First-principles data

formula & case & method & remark & result \\
\hline
clean C54-TiSi2(001) surface & reaction MoO2Cl2 → MoO2Cl2* (between the inhibitors) at a full inhibitor layer of pyridine (bound by pyridine → C5H4N* + H*; 3.8 per nm²), 1.57 nm² supercell & r2SCAN+rVV10 & not checked against measurements; the slab has a lower form & reaction energy (from the separated reactants to the adsorbed products) -2.23 eV \\
Al(CH3)2F* dissociation into Al(CH3)F* and CH3* on Mo(111) & - & rev-vdW-DF2 & this method puts whole depositions too far uphill & reaction energy (each species adsorbed separately) 0.13 eV \\
surface decomposition of MoO2Cl2* to MoOCl2* + O* on the Si termination of Mo5Si3(110) & - & r2SCAN+rVV10//rev-vdW-DF2 & this method puts whole depositions too far uphill & reaction energy (each species adsorbed separately) -1.06 eV \\
methylated amorphous SiO2 (a model of SiOCH), with 2.8 Si-CH3 and 1.4 OH per nm² & reaction O-[C3H9Si]* + Ta(NMe2)5 → O-Ta(NMe2)4* + [C3H9Si]NMe2 (Ta(NMe2)5 = pentakis(dimethylamido)tantalum) at a full inhibitor layer of (dimethylamino)trimethylsilane (bound by SiMe3(NMe2) + H* → SiC3H9* + C2H7N; 0.7 per nm²), 1.45 nm² cell & ωB97M-V//r2SCAN+rVV10 & not checked against measurements; one patch of a glass that a learned potential made; the separated products may be too high; the slab may have a lower form & reaction energy (from the separated reactants to the separated products) -0.53 eV \\
CH2-bridged OSG (SiCOH) with CH2 at 25% of the bridging sites (modeled as Si32C16O48H32) & reaction Si-O + HCl → Si-Cl + H-O of one molecule with one Si-O bond, minimum encountered when sampling such bonds & r2SCAN on r2SCAN+rVV10 geometries & the same calculation in r2SCAN+rVV10 missed its lab check on reaction energies; the glass is a bond-switching model & reaction energy (from the free gas and the empty glass, negative if favourable) 0.27 eV \\
a-HfO2 (6.7 OH/nm²) & reaction O-H* + Hf(MeCp)2Me(OMe) → O-Hf(MeCp)2Me* + MeOH (Hf(MeCp)2Me(OMe) = methoxo(methyl)bis(methylcyclopentadienyl)hafnium) at a full inhibitor layer of butanethiol (bound by BuSH + OH* → C4H9S* + H2O; 3.3 per nm²), 1.19 nm² supercell & HSE06-D3(BJ)//r2SCAN+rVV10 & not checked against measurements; a surface atom is drawn up, over an unknown barrier; one patch of a glass that a learned potential made & reaction energy (from the separated reactants to the adsorbed products) 0.59 eV \\
β-Si3N4(0001) with 6.0 OH and 6.0 NH per nm² & reaction O-H* + MoOF4 → O-MoOF3* + HF, 1.50 nm² cell & rev-vdW-DF2//r2SCAN+rVV10 & not checked against measurements; the slab has a lower form & reaction energy (from the separated reactants to the separated products) -0.13 eV \\
H-elimination step cyclo[CH2CHCHCHCH2CHCHCH]* → cyclo[CCHCH2CHCHCHCH2CH]* + H* on an Rh(111) slab & - & r2SCAN+rVV10//rev-vdW-DF2 & not checked against measurements; the slab's lower magnetic state isn't used & reaction energy (each species adsorbed separately) 0.03 eV \\
amorphous SiOCN with 11 at.% H (Si40O40N18C10H14 model) & reaction Si-C + NH3 → Si-NH2 + H-C of one molecule with one Si-C bond, at one 1.98 Å bond picked for a low transition state and for a low product, with the attacked Si bonded to 2 O, 1 N and 1 C, and the leaving C to 2 H and 2 Si at angles of 97°, 109° and 140° to the bond & rev-vdW-DF2 on r2SCAN+rVV10 geometries & the same calculation in r2SCAN+rVV10 missed its lab check on reaction energies; the glass is a bond-switching model & reaction energy (from the free gas and the empty glass, negative if favourable) -2.05 eV \\
Si(100)(2×1) with two F atoms per dimer (one on each Si) & etch step (*Si)SiF3 + Cl2(g) → *SiCl + SiClF3(g) (Cl2 breaking the last Si-Si back bond; once the site has reacted with 2 F2), 1.18 nm² surface cell & rev-vdW-DF2//r2SCAN+rVV10 & not checked against measurements; may include the relief of strain in an etched pit & reaction energy (from the separated reactants to the separated products) -2.97 eV \\
surface decomposition of C2H2* to CHC* + H* on the Al termination of Al3Ti(110) & - & RPBE//rev-vdW-DF2 & not checked against measurements & reaction energy (each species adsorbed separately) 0.65 eV \\
N(CH3)3* dissociation to CH3N(CH2)CH3* + H* at the (111) surface of platinum & - & rev-vdW-DF2 & not checked against measurements & reaction energy (each species adsorbed separately) -0.17 eV \\
reaction O2* → 2 O* on Ir(111) precovered with 1.2 (MeCp) per nm² & surface cell area 1.61 nm² & RPBE//rev-vdW-DF2 & not checked against measurements & reaction energy (each species adsorbed separately) -2.02 eV \\
Me-amd* + H2O* → HMe-amd* + OH* on the Ni(111) surface & HMe-amd: N,N'-dimethylacetamidine, Me-amd: N,N'-dimethylacetamidinate & optB88-vdW//rev-vdW-DF2 & not checked against measurements & reaction energy (each species adsorbed separately) -0.16 eV \\
reaction Mo((CH3)3CN)2(N(CH3)2)* → Mo((CH3)3CN)(N(CH3)2)* + (CH3)3CN* on Si-terminated hexagonal MoSi2(10-11) & - & rev-vdW-DF2 & this method puts whole depositions too far uphill & reaction energy (each species adsorbed separately) -0.45 eV \\
surface decomposition of AlHF2* to AlF2* + H* on the Al termination of RuAl(100) & - & optB88-vdW//rev-vdW-DF2 & this method puts whole depositions too far uphill & reaction energy (each species adsorbed separately) 0.65 eV \\
Co(CO)3(NO)* dissociation into Co(CO)3* and NO* on Co(0001) & - & r2SCAN+rVV10//rev-vdW-DF2 & this method puts whole depositions too far uphill; a ligand is bound by another atom than usual & reaction energy (each species adsorbed separately) -0.31 eV \\
Si(001)-(2×1) with all other surface sites capped by H & reaction CH3* + H* → CH4(g) (recombinative desorption) at the two atoms of one dimer (Si-CH3 and Ge-H), 2.36 nm² surface cell & RPBE//r2SCAN+rVV10 & not checked against measurements; other bonds change too; the surface rearranged as it relaxed & reaction energy (to the separated products) 1.00 eV; reaction energy (to the adsorbed products, before desorption) 1.09 eV; desorption energy of the gaseous product -0.10 eV \\
C2H6* dissociation to C2H5* + H* at the (10-11) surface of ruthenium & - & RPBE//rev-vdW-DF2 & not checked against measurements & reaction energy (each species adsorbed separately) -0.14 eV \\
dissociation of adsorbed Ta(CH3O)2(NH) to adsorbed Ta(CH3O)(NH) and CH3O on N-terminated ε-TaN(10-11) & - & rev-vdW-DF2 & this method puts whole depositions too far uphill & reaction energy (each species adsorbed separately) 0.16 eV \\
C2H2* + O* → CHC* + OH* on W(110) & - & r2SCAN+rVV10//rev-vdW-DF2 & not checked against measurements & reaction energy (each species adsorbed separately) 1.30 eV \\
the reaction Ni(CH2CHCH)* → Ni* + CH2CHCH* on Si-terminated NiSi2(111) & - & rev-vdW-DF2 & this method puts whole depositions too far uphill & reaction energy (each species adsorbed separately) -0.36 eV \\
SiHF* ⟶ SiH* + F* at the Ni-terminated (100) facet of δ-phase Ni2Si (lattice constants b < a < c) & - & rev-vdW-DF2 & not checked against measurements & reaction energy (each species adsorbed separately) 0.66 eV \\
reaction Zr(CH2)* → Zr* + CH2* on Si-terminated ZrSi2(021) (axes c < a < b) & - & rev-vdW-DF2 & this method puts whole depositions too far uphill & reaction energy (each species adsorbed separately) -0.04 eV \\